Computed values

crystal; symmetry; method; result
Mn5 O24 P6 W1; P1, no. 1; r2SCAN+U shifted to the HSE06 gap; "index of refraction at 66° to the a-axis for a wavelength of 589 nm 1.97; refractive index at 589 nm at 45° to the c axis 2.10; index of refraction at 26° to the a-axis for a wavelength of 589 nm 2.18"
Rb4U3SnO12; Im-3m; DFT-r2SCAN; "electric field gradient Vzz at Rb 1.78 ×10²¹ V/m²; electric field gradient asymmetry η at the rubidium nucleus 0.00; magnitude of the Rb quadrupole coupling constant 5.73 MHz; highest-frequency Rb NQR line 2.87 MHz; electric field gradient Vzz at U 29.4 ×10²¹ V/m²; electric field gradient asymmetry η at the uranium nucleus 0.00"
Ca1 Sr5 Zn6; Cmmm, no. 65; DFT-r2SCAN; bulk modulus K 30 GPa
Co12 Sc2 Si7; P-6, no. 174; DFT-r2SCAN; density of states at the Fermi level 0.57 per eV per atom
Co3S4; C2/m; r2SCAN shifted to the HSE06 gap; "index of refraction at 32° to the a-axis for a wavelength of 589 nm 4.08; refractive index at 589 nm for light polarized at 55° to b 4.62; refractive index at 589 nm for light polarized at 37° to b 6.38"
Nd(HCO2)3 (neodymium triformate); R3m, no. 160; DFT-r2SCAN; "electron DOS mass mde 2.1 m_e; effective density of states at the conduction band edge at 300 K 7.7e+19 per cm³; spacing of the two lowest CBs 0.00 eV; mh 2.3 m_e; density of states effective mass of holes 17 m_e; effective valence band density of states (300 K) 1.8e+21 per cm³"
MnNiRh4Ga2; P4/mmm; DFT-r2SCAN; "Ga 4s orbital occupancy per atom 1.2; occupied Ga 4s band centre relative to EF -7.38 eV; Ga 4p orbital occupancy per atom 2.3; occupied Ga 4p band centre relative to EF -3.99 eV"
B1 In1 Ir2; Imm2, no. 44; DFT-r2SCAN; "stiffness matrix element C11 428 GPa; stiffness matrix element C12 104 GPa; stiffness matrix element C13 162 GPa; stiffness matrix element C22 419 GPa; stiffness matrix element C23 121 GPa; stiffness matrix element C33 401 GPa"
Nb2Cr4Ge3C3; C2/c; DFT-r2SCAN; "largest local spin moment inside an integration sphere 1.94 Bohr magnetons; avg. spin splitting (VBM − 1 eV to VBM) 0.021 eV; average spin splitting in the lowest 1 eV of unoccupied states 0.025 eV; maximum current spin polarization 10 %"
Ru3 Sb2 Sc3 Si1; P-62m, no. 189; DFT-r2SCAN; computed bandgap energy 0.00 eV
Ag6 Ga12 In1; R-3m, no. 166; DFT-r2SCAN; "Bader volume averaged over Ag sites 19.5 Å³; Bader volume averaged over In sites 25.1 Å³; Bader volume averaged over Ga sites 18.0 Å³"
Au2 Pd1 Y1; Fmmm, no. 69; DFT-r2SCAN; "R(450 nm) 47 %; R(550 nm) 45 %; R(633 nm) 57 %; R(650 nm) 58 %"